First-principles data

Compound, Symmetry, System, Functional, Remark, Result, experimental value
cubic CdFrCl3, "Pm-3m, No. 221", -, HSE06+BSE, -, refractive index at 589 nm with excitons 2.022, -
Hf3ZrTi2Au3Cu3, Cmm2, -, BEEF-vdW, -, formation energy -0.29 eV/atom, -
orthorhombic Al2La3, "Immm, No. 71", -, DFT-PBEsol, -, volume 27.8 Å³/atom, -
A15 AuV3, "Pm-3n, No. 223", (110) plane strained biaxially by +0.8%, hybrid DFT (HSE06), -, "density of states within about 0.2 eV of the Fermi level 0.763 states/eV per atom; energy relative to the unstrained cell 2.133 meV/atom; mean in-plane stress, positive in tension 3.030 GPa", -
rhombohedral KNbO3, R3m, -, PET-MAD-S 1.6 (machine-learned potential), -, mean lattice thermal conductivity at 300 K 8.110 W/(m K); lattice thermal conductivity across the c axis at 300 K 8.259 W/(m K); lattice thermal conductivity along the c axis at 300 K 7.810 W/(m K); mean lattice thermal conductivity at 300 K with a single isotope of each element 8.154 W/(m K), "KNbO3 (orthorhombic, Amm2): thermal conductivity 4 W/(m K)"
trigonal NbVP2, "P-3m1, No. 164", -, hybrid DFT (HSE06), -, volume 14.3 Å³/atom, -
monoclinic Cd2K2STe2, "C2/m, No. 12", -, DFT-PBEsol, -, static dielectric constant 12.7, -
rhombohedral Co3RuY2, "R-3m, No. 166", lattice fixed to that of Sc2RuCo3, DFT-PBEsol, -, magnetic moment 0.14 μB/atom, -
rhombohedral dimolybdenum carbide, "R-3m, No. 166", -, r²SCAN+rVV10, -, density of states within about 0.2 eV of the Fermi level 0.515 states/eV per atom; mean Fermi velocity 5.610 10⁵ m/s, -
tetragonal YCaS2, "P4/mmm, No. 123", -, vdW-DF3-opt2, without LO-TO splitting, highest zone-center phonon 304 cm-1, -
rhombohedral magnesium telluride, "R-3m, No. 166", -, vdW-DF, -, lowest optical phonon at the zone centre (negative if imaginary) 60.34 cm⁻¹, -
orthorhombic PbV5, "Cmmm, No. 65", -, DFT (r2SCAN), -, volume 14.8 Å³/atom, -